DFT results

Task: estimate the rev-vdW-DF2 result for S3Sn8Te5 (Cm).
Answer: hole mass (harmonic mean over directions) 0.319 m_e and energy of mixing from SnS and SnTe in the Pnma structure 33.34 meV/atom

Q: What does DFT-LDA give for LaPPd2Sb (P4/nmm)?
A: The computed band gap is 0.00 eV.

Q: What does GGA-PBEsol give for Ca2Pb4SSe3Te2 (Pmmm)?
A: The mean electron mass is 0.19 m_e.

Task: estimate the r2SCAN+SOC result for MoReS2Te2 (Cm).
Answer: density of states within about 0.4 eV of the Fermi level 0.242 states/eV per atom